{"compound": "TiPt2Si6", "space_group": "P-3m1", "method": "LAK", "near-Fermi-level density of states (DOS, window half-width ≈ 0.2 eV) [states/eV per atom]": 0.374}
{"compound": "CrTiF5", "space_group": "Immm", "method": "r2SCAN+rVV10", "near-Fermi-level density of states (DOS, window half-width ≈ 0.2 eV) [states/eV per atom]": 0.128, "spin polarisation near the Fermi level [%]": 100, "highest spin magnetic moment among all atomic sites [μ_B]": 3.324}
{"compound": "Ta3Ni4", "space_group": "I4/mmm", "system": "+2% uniaxial deformation along [100]", "method": "LDA (VWN)", "near-Fermi-level density of states (DOS, window half-width ≈ 0.2 eV) [states/eV per atom]": 0.537}
{"compound": "Hf4MnRh3", "space_group": "P4/mmm", "system": "+2.4% [110] uniaxial strain, lateral dimensions fixed", "method": "HSE", "near-Fermi-level density of states (DOS, window half-width ≈ 0.2 eV) [states/eV per atom]": 0.407, "uniaxial tensile stress (negative in compression) [GPa]": 6.270}
{"compound": "NbWPtCu", "space_group": "Pmm2", "system": "under 4 GPa", "method": "HSE", "near-Fermi-level density of states (DOS, window half-width ≈ 0.2 eV) [states/eV per atom]": 0.509, "mean Fermi velocity ⟨vF⟩ [10⁵ m/s]": 5.160}
{"compound": "Cr2Mn3Al", "space_group": "P4/mmm", "method": "MS2", "near-Fermi-level density of states (DOS, window half-width ≈ 0.2 eV) [states/eV per atom]": 0.419}
{"compound": "HfNiGa", "space_group": "P-62m", "system": "+2% uniaxial deformation along [0001]", "method": "GGA-PBEsol", "near-Fermi-level density of states (DOS, window half-width ≈ 0.2 eV) [states/eV per atom]": 0.401}
{"compound": "Hf2TiSi2", "space_group": "C2/m", "method": "SOGGA11", "near-Fermi-level density of states (DOS, window half-width ≈ 0.2 eV) [states/eV per atom]": 0.649}
{"compound": "RhNiCu3Al5", "space_group": "P4mm", "method": "HSEsol", "near-Fermi-level density of states (DOS, window half-width ≈ 0.2 eV) [states/eV per atom]": 0.231}
{"compound": "AuCd-type MoPt", "system": "-0.5% uniaxial deformation along [100]", "method": "WC", "near-Fermi-level density of states (DOS, window half-width ≈ 0.2 eV) [states/eV per atom]": 0.742, "mean Fermi velocity ⟨vF⟩ [10⁵ m/s]": 3.663}
{"compound": "W8Re", "space_group": "I4/mmm", "system": "same cell size and shape as Nb8Re", "method": "r²SCAN", "near-Fermi-level density of states (DOS, window half-width ≈ 0.2 eV) [states/eV per atom]": 0.568, "Hill shear modulus [GPa]": 121.8, "polycrystalline Young's modulus (Hill) [GPa]": 304.4, "stiffness matrix element C11 [GPa]": 376.2, "stiffness matrix element C12 [GPa]": 117.3, "stiffness matrix element C13 [GPa]": 110.4}
{"compound": "CoCu2Al2", "space_group": "I4/mmm", "method": "v2-sregTM", "near-Fermi-level density of states (DOS, window half-width ≈ 0.2 eV) [states/eV per atom]": 0.545, "spin polarisation near the Fermi level [%]": -32.73, "highest spin magnetic moment among all atomic sites [μ_B]": 1.670}